compound & symmetry & system & theory & defect formation energy at mid-gap under the most favorable growth conditions [eV] \\
\hline
Li$_{2}$TaNbO$_{4}$ & No. 51 & vacancy on the lithium sublattice (V$_{Li}$) & the study of a defect (r2SCAN+rVV10, against HSE06's band edges) & -0.35 \\